r2SCAN meta-GGA predicts that the (010) surface of α-PbF2 (Pnma) (3.9 Å film) has an electron affinity of 2.0 eV.

r2SCAN+D3(BJ) gives a (110) slab of SrCaSbI (P4/mmm) (film 13.2 angstroms in thickness) an electron affinity of 3.0 eV.